Computed values

[HSEsol] orthorhombic zirconium copper germanide (Zr2CuGe4) (#63): D(E) averaged from about 0.4 eV below to about 0.4 eV above E_F = 0.229 states/eV per atom
[r²SCAN] tetragonal In-Sn compound In5Sn3 (#123) (remark: doubtful: the k-mesh, or the interpolation on it, may be too coarse): lattice parameter a = 3.520 Å, lattice constant c = 17.23 Å
[r²SCAN] orthorhombic Hf2V2SiGe (#63): crystallographic density D_x = 9.609 g/cc, mean distance to the closest neighbouring atom = 2.620 Å, lattice parameter a = 5.206 Å, lattice constant b = 14.27 Å, lattice constant c = 5.206 Å, mean separation ⟨d⟩ between germanium and its 9 closest neighbors = 2.663 Å
[SevenNet-l3i5 (machine-learned potential)] triclinic La-Ir-Zn compound LaIrZn11 (#2), neutral Ir on the Zn site (next to 10 Zn), 26-atom simulation cell, with respect to the elemental phases: ΔE_f = -1.01 eV